With LC-ωPBE-D3(BJ)/SMD//B3LYP-D4 with no outer waters, we obtain for the aqueous equilibrium [Cu(H3SiO4)(H2O)5]⁺ + H3SiO4⁻ ⇌ [Cu(H3SiO4)2(H2O)4] + H2O (ligand, in any protonation state: silicate) (remark: the same calculation in ωB97M-V/SMD missed its lab check; the method's mean absolute error on like measurements is 8.8 log units) a binding constant expressed as log10 K at 25 °C of 9.2. With scalar-relativistic ωB97M-V, we obtain for a two-atom system of uncharged Ag and Au in free space (lowest electronic state found, classical scattering by the repulsive part of the potential, by centre-of-mass energy) (remark: not checked against measurements) a σ$_m$ at 100 eV of 5.62 Å², a σ$_m$ at 300 eV of 3.67 Å², a σ$_m$ at 1000 eV of 2.11 Å² and a σ$_m$ at 3000 eV of 1.19 Å². Calculations on β-Ga$_2$O$_3$(010) prehydroxylated to 5.8 terminal and 5.8 bridging OH per nm² and then modified by exchanging 0.7 OH per nm² for F (1.37 nm² cell) with rev-vdW-DF2//r2SCAN+rVV10 yield a ΔV$_{vac}$ relative to the unmodified surface, referenced to the bulk-like potential in the slab interior of 0.25 eV. With r2SCAN, we obtain for an O atom (bonded to 1 In, 1 Ga and 2 Zn; 3.29 Å from the defect) at an O vacancy (charge 0; the missing O was bonded to 3 In and 1 Zn; nearest metals Zn at 1.8 Å, In at 2.1 Å, In at 2.6 Å, In at 2.7 Å and Ga at 3.1 Å) in In-Ga-Zn oxide (amorphous, 4:2:3 metal atomic ratio) (remark: such values missed their lab check; a learned potential made the glass) a C_Q(¹⁷O) of -3.99 MHz and an asymmetry η$_Q$ of the quadrupole coupling tensor of 0.79. With PBEsol, we obtain for the band of the symmetric Hf-Cl stretch of Cl bonded to Hf (one mode per cell) at the reacting site after the step O-H* + HfCl4 → O-HfCl3* + HCl on hydroxylated bixbyite In$_2$O$_3$(111) surface with 3.4 bridging OH/nm² (1.8 nm² cell) (remark: such values missed their lab check in r2SCAN+rVV10; the product may have lower forms; less sure, as it couples to atoms that were held) a vibrational frequency in the harmonic approximation of 325 1/cm. With B2GP-PLYP-D3(BJ)//ωB97X-D3(BJ), we obtain for O⁻ production by DEA to gas-phase SO(OH) with S(OH) as the neutral fragment (remark: not checked against measurements) a thermodynamic threshold (T = 0 K) of 3.49 eV. Calculations on a Zn atom (bonded to 4 O; 3.76 Å from the defect) at an O vacancy holding one H (charge +1; as H on metal; the missing O was bonded to 3 In; nearest metals In at 2.0 Å, In at 2.3 Å, In at 2.5 Å, Zn at 3.6 Å and In at 3.7 Å) in amorphous In-Ga-Zn oxide (In:Ga:Zn = 3:1:2) with LAK on r2SCAN geometries (remark: such values missed their lab check; a learned potential made the glass) yield a ⁶⁷Zn quadrupole coupling constant (C_Q) of 26.5 MHz. With PBE0-D3(BJ)//ωB97X-D3(BJ), we obtain for the gas-phase reaction Hf(CH3O)3Cp + cyclo[NHSiH2NHSiH2] → Hf(cyclo[NSiH2NHSiH2])(CH3O)3 + CpH (second reactant: a molecular model of a silazane ring of two Si; surface modeled: silicon nitride) (remark: not checked against measurements; a structure keeps a stray imaginary mode) a reaction enthalpy ΔH$_r$ (298 K) of 48.8 kJ/mol. Calculations on Mo_4 on unpassivated Si(100) p(2×2) (buckled-dimer reconstruction) (unreacted with the surface) with HSE06+D3(BJ)//r2SCAN+rVV10 (remark: the same calculation in r2SCAN+rVV10 missed its lab check; an atom lies within the surface; a much lower form may have been missed; rests on an intact structure that is metastable against reacting with the surface; the program warned about an electronic state; the flat form isn't level) yield an energy of the heaped or upright form less the flat-lying form of -0.97 eV. Calculations on the reaction COH* → OH* + C* on N-terminated ε-TaN(10-11) with r2SCAN+rVV10//rev-vdW-DF2 (remark: the same calculation in rev-vdW-DF2 missed its lab check) yield an E$_a$ from the adsorbed reactant of 0.78 eV. Calculations on a Ga atom (neighbours O at 1.86, 1.88, 1.89 and 1.90 Å; nearest metal Ga at 2.95 Å; 4.06 Å from the defect) at an O vacancy (charge +1; the missing O was bonded to 3 Ga; nearest metals Ga at 1.9 Å, Ga at 2.1 Å, Ga at 2.2 Å, Zn at 2.9 Å and Ga at 3.0 Å) in gallium zinc oxide (amorphous, 5 Ga per 1 Zn) with LAK on r2SCAN geometries (remark: not checked against measurements; a learned potential made the glass; it may ionize in a larger cell; the isotropic part lacks core polarization; this form is never the stable one in HSE06) yield a ⁶⁹Ga isotropic hyperfine coupling constant of 136 MHz, a ⁶⁹Ga hyperfine tensor principal component with the smallest absolute value of 133 MHz, a ⁶⁹Ga hyperfine coupling A$_{yy}$ (intermediate-magnitude principal value) of 133 MHz and a ⁶⁹Ga hyperfine coupling A$_{zz}$ (largest-magnitude principal value) of 142 MHz. Calculations on one Sb atom filling a single Nb vacancy 4.1 Å beneath the Si-terminated (10-12) facet of NbSi$_2$ with BEEF-vdW on rescaled rev-vdW-DF2 geometries (remark: the same calculation in rev-vdW-DF2 missed its lab check on pure metals; metastable, as a structure with a displaced host atom lies lower) yield a ΔE$_{sub}$ (Sb from SbH$_3$(g) − 3/2 H$_2$(g), Nb to Nb(s)) of 3.79 eV. Calculations on an O atom (neighbours Ga at 1.85 Å (which has 3 O), Zn at 2.13 Å (5 O), Zn at 2.14 Å (5 O), In at 2.26 Å (5 O); 2.87 Å from the defect) at an O vacancy (charge +1; the missing O was bonded to 2 In, 1 Ga and 1 Zn; nearest metals Ga at 1.8 Å, Zn at 1.9 Å, In at 2.7 Å, In at 2.7 Å and Zn at 3.3 Å) in In-Ga-Zn oxide (amorphous, 2:1:2 metal atomic ratio) with HSE06 on r2SCAN geometries (remark: a learned potential made the glass; this form is never the stable one in HSE06) yield a s-projected atomic spin population (PAW sphere) of 0.004 electrons and an α minus β p-electron population in the atom's PAW sphere of 0.040 electrons. Calculations on the gas-phase dissociative electron attachment e⁻ + CrO2Me2 → Cr(O)Me2 + O⁻ with r2SCAN-D4//ωB97X-D3(BJ) (remark: not checked against measurements; the double hybrid and the other functionals disagree) yield a thermodynamic threshold (T = 0 K) of 4.19 eV. With r2SCAN, we obtain for a P substitutional on Al (P$_\text{Al}$) in α-Al$_2$O$_3$ (R-3c) (net spin 1 μB at charge -1 and 0 μB at charge -2) a ΔQ (-1/-2) of 3.13 amu^½ Å and a maximum atomic displacement between charge states -1 and -2 of 0.47 Å. With r2SCAN+rVV10, we obtain for the ligand transfer F* + In(CH3)3 → CH3* + InF(CH3)2, which hands CH3 to a top Hf atom (originally bonded to 5 F and 1 O) on a-HfO$_2$ surface, F surface density 6.7 nm⁻² (1.19 nm² cell) (remark: one patch of a glass that a learned potential made; the surface is metastable, as it has a lower form) a ΔE$_{ZPE}$ for the barrier measured from the adsorbed state of -0.03 eV, a ZPE(TS) − ZPE(separated reactants) of 0.00 eV and a zero-point energy contribution to the adsorption energy prior to reaction of 0.03 eV. With rev-vdW-DF2, we obtain for surface-bound SiBrCH$_3$ on silicon-terminated tetragonal WSi$_2$(112) a total net Bader charge summed over the adsorbate atoms of 0.08 e, a ΔΦ (after minus before adsorption) at one adsorbate per 1.24 nm² of 0.01 eV and a highest harmonic wavenumber of the adsorbate of 3026 1/cm. Calculations on *RuO$_4$ → *RuO$_3$ + *O on NH*-precovered Ru(0001), 5.9 NH* nm⁻² (1.02 nm² cell) with rev-vdW-DF2 (remark: this method missed its lab check on clean surfaces' barriers; the clean surface's value is doubtful) yield a TS energy shift, covered minus clean surface, gas-referenced of 0.54 eV. With PBE0-D3(BJ)/SMD//B3LYP-D4, we obtain for the aqueous cleavage of the Al-O bond of [Al(OH)3-OSi(OH)3]⁻ (a cluster model of a silicate of Al) by H3PO4 (3 further explicit waters, etchant at 1 mol/L, a path on which the metal first binds the new group) (remark: this method missed its lab check; includes the metal's uptake of water; the metal may hold too few waters; forms with a further bridge, which can be much lower, were left out) a G$_{rel}$ of the product complex (25 °C, reference: infinitely separated reactants) of -30.7 kJ/mol. With r2SCAN-D4//ωB97X-D3(BJ), we obtain for neutral loss of OH on electron ionization of gaseous In(OH)$_2$ (products: In(OH)⁺ + OH + 2 e⁻) (remark: not checked against measurements) a thermodynamic threshold (T = 0 K) of 10.82 eV. Calculations on CN adsorbed on Ir(211) with r2SCAN+rVV10//rev-vdW-DF2 (remark: the same calculation in rev-vdW-DF2 missed its lab check) yield a ΔE$_{form}$ with CH$_4$, NH$_3$ and H$_2$ gases as the energy reference of 1.70 eV. Calculations on an ordered monolayer of the phosphonic acid C10H6F17O3P (R-PO(OH)2 → RPO3H* + ½ H2, R = 1H,1H,2H,2H-perfluorodecyl) on bare Ag(111) (2.32 molecules per nm², 1 per cell) with rev-vdW-DF2 (remark: this kind of calculation missed its lab check) yield a molecular layer thickness, taken as the vertical distance from the uncoated surface's top atom to the layer's top atom, H not counted of 11.4 Å. With DLPNO-CCSD(T)/CBS//B3LYP-D4 plus ωB97M-V/SMD solvation, we obtain for the process NH$_2$OH + Si(OH)(NHSiH$_3$)$_3$ → Si(OH)(ONH$_2$)(NHSiH$_3$)$_2$ + SiH$_3$(NH$_2$) in the aqueous phase (undissociated molecules at 1 mol/L in pure water, no explicit solvent) (remark: checked against only a few measurements) a ΔG of reaction (25 °C) of -25.6 kJ/mol. Calculations on a Ga substitutional on Ti (Ga$_\text{Ti}$) in rhombohedral BaTiO$_3$ (R3m) with DD-RSH-CAM (remark: this method missed its lab check) yield a minimum stable charge state of -1 e.